Simulation summary

| Formula | Space group | Case | Method | Remark | Result |
|---|---|---|---|---|---|
| AgSbGa2S5 | - | point defect Ru_Sb in a sheet, 1 in 4 | DFT (PBEsol) | doubtful | electron work function 4.18 eV |
| tetragonal VWSn | I4/mmm | - | DFT (PBEsol) | without LO-TO splitting | ω_max(Γ) 297 cm⁻¹ |